| Compound | Symmetry | Case | Theory | Result |
|---|---|---|---|---|
| MgMo₂Si₂ | P4/mbm | tungsten replacing molybdenum, 1 in 12 | r2SCAN | unit-cell edge length a 6.605 Å; lattice parameter c 3.324 Å; doped-site bond distance d_avg, averaged over the 6 nearest neighbours 2.562 Å; volume change per atom -0.006 % |
| CaMg4Rh | Pmma | - | r2SCAN | unit-cell edge length a 8.684 Å; b-axis lattice constant 4.214 Å; lattice parameter c 7.545 Å |